[hybrid DFT (HSE06)] monoclinic Al₄CdSb₄S in Cm, substitutional Bi on the Sb site (BiSb) (site 2 of 4), 1 out of 12: calculated largest energy gap near the Fermi level = 1.223 eV, calculated HOMO-LUMO energy gap ΔEHL = 1.223 eV
[LAK] trigonal nickel(II) perrhenate (NiRe₂O₈) in P3̄m1, atomically thin sheet, thickness of 2 layers: net magnetization = 0.2 μB/atom
[DFT (r2SCAN)] rhombohedral Au₃Rb₂CsAs₂ in R3̄m, substitutional Ag on the Au site (AgAu), 1 out of 12: substitution energy E_sub = 0.3 eV
[BEEF-vdW] TiCu3Al2 in P63/mmc, neutral Al-on-Cu antisite (11-fold site), 48-atom cell: average DOS within approximately ±0.4 eV of the Fermi level = 0.468 states/eV per atom
[HISS+SOC] orthorhombic Al₈Ir₂V(001) surface in Immm, 16.6 Å thick film: average DOS within approximately ±0.2 eV of the Fermi level = 0.228 states/eV per atom
[hybrid DFT (HSE06)] Co₅Ta₄, thin (100)-oriented layer, approx. thickness: 12 Å, orientation: {110} (parent cubic basis), substitution: Ru for outermost Co: calculated band gap = 0.0 eV
[DFT (r2SCAN)] L12 Pt₃Cr, substitutional Al on the Cr site (AlCr), 1 out of 8: a-axis length = 3.896 Å, avg. dopant–NN distance (12 neighbors) = 2.744 Å, change in cell volume per atom = 0.129 %
[DFT (PBEsol)] monoclinic CoSc₂Si₂(010) surface in C2/m, 7.8 Å thick film: surface energy σ = 2.2 J/m2
[hybrid DFT (HSE06)] monoclinic InCuMgTe₃ in Cm: formation energy per atom = -0.6 eV per atom
[DFT (r2SCAN)] cubic AlMnCrTi(110) surface in F4̄3m, 6.3 Å thick film (remark: doubtful): average DOS within approximately ±0.2 eV of the Fermi level = 0.643 states/eV per atom, degree of spin polarisation around EF = -26.30 %, maximum local spin moment = 3.655 μB
[DFT (PBEsol)] Ru5Ni2 in R-3m: lowest optical phonon frequency at Γ (imaginary shown as negative) = 60.46 cm^-1
[DFT (LDA)] InAl6P7 in I-4m2: calculated largest energy gap near the Fermi level = 1.357 eV, calculated HOMO-LUMO energy gap ΔEHL = 1.357 eV